At the r2SCANh level, AlGa2NP2 in Imm2 (under 4 GPa) shows a calculated direct gap E_g,dir of 1.313 eV.

At the DFT (r2SCAN) level, Mg4SnGeO8 in P3m1 shows a static k value of 10.4.

According to DFT (PBEsol), magnesium sesquicarbide in C2/m (remark: without LO-TO splitting) has a highest-frequency Γ mode without LO–TO splitting of 1720 cm-1.

At the optB88-vdW level, hafnium tungstate in P-3m1 (+1.6% biaxial strain parallel to (0001)) (remark: doubtful: it relaxed to a cell whose proportions differ from the given one's by over 8%; without LO-TO splitting) shows a highest-frequency Γ mode without LO–TO splitting of 1014 cm-1.

According to HSE03, Pb3GeSn2 in P3m1 has an average volume per atom of 36.5 Å³ per atom.

At the optB86b-vdW level, ZnPtAgTa in I-4m2 shows an E_f of -0.15 eV per atom.

According to MS-B86bl, CuRhMg4 in I422 has a N(E) within ~0.2 eV of E_F of 0.236 states/eV per atom.

At the hybrid DFT (HSE06) level, Ca3SeC3 in Cmmm (+1.5% uniaxial strain along [010], other dimensions held) shows a lowest optical phonon frequency at Γ (imaginary shown as negative) of 56.75 cm-1.

According to rVV10, Sb4Se4ICl3 in Cm has an electron effective mass of 0.25 m_e.

According to DFT (PBEsol), AgCu2Al2 in Cm has an average volume per atom of 13.7 Å³ per atom.

According to DFT (PBEsol), MoSiGe in P3_212 has a G_Hill of 136.9 GPa, a polycrystalline Young's modulus (Hill) of 334.4 GPa, an elastic modulus C11 of 377.1 GPa, an elastic modulus C12 of 76.63 GPa, an elastic modulus C13 of 124.4 GPa and an elastic modulus C33 of 404.7 GPa.

According to DFT (PBEsol), Fr2CuAgTiS4 in C222 (-2% uniaxial strain along [010]) has an average volume per atom of 25.7 Å³ per atom.

At the HISS level, MnCr2Ta in F-43m shows a calculated E_gap of 0.00 eV.

At the DFT (r2SCAN) level, WAlS4 in Cmmm (+5.4% shear strain between [100] and [001]) shows a N(E) within ~0.2 eV of E_F of 0.577 states/eV per atom, a ΔE vs. the undeformed cell of 11.87 meV/atom and a shear stress σ_s of 3.680 GPa.

At the DFT-LDA level, RbAlTe2 in I4/mcm shows a calculated E_gap of 1.63 eV.

According to DFT (r2SCAN), B1 scandium monoselenide has a N(E) within ~0.2 eV of E_F of 0.604 states/eV per atom and an average Fermi velocity of 6.646 10⁵ m/s.